Calculated properties

Formula & Space group & System & Theory & Remark & Result \\
\hline
In₂GaScO₆ & No. 146 & - & PBE & - & average electron effective mass 0.28 m_0 \\
(001) Au₂Mn surface & No. 139 & slab thickness = 8.6 Å & PBEsol & - & mean nearest-neighbour (NN) spacing 2.735 Å; film thickness t from the outermost nuclear positions 7.135 Å; shortest interatomic distance d_min 2.714 Å \\
sinoite (Si₂N₂O) & - & substitutional Al on the Si site (Al_Si), 1-in-12 replacement & LDA & doubtful: it includes the strain energy of another functional's geometry & ΔE_sub 1.71 eV \\
PtIrGeSi & No. 6 & - & r2SCAN+rVV10 & doubtful: it includes the strain energy of another functional's geometry & enthalpy of formation -0.61 eV atom⁻¹ \\